DFT results

amorphous In-Ga-Zn oxide (In:Ga:Zn = 3:1:1), O atom (neighbours Ga at 1.91 Å (which has 4 O), In at 2.16 Å (5 O), In at 2.18 Å (6 O), In at 2.33 Å (6 O); 2.5 Å from the defect) at an O vacancy (charge 0; the missing O was bonded to 3 In and 1 Ga; nearest metals In at 2.1 Å, In at 2.1 Å, Ga at 2.2 Å, In at 2.4 Å and In at 2.6 Å); LAK with a full core hole on r2SCAN geometries (remark: such values missed their lab check; a learned potential made the glass; it may ionize in a larger cell); O K-edge NEXAFS onset shift referenced to the same atom without the defect: -0.66 eV; O K-edge XAS centroid shift vs. the same atom in the defect-free structure: 0.00 eV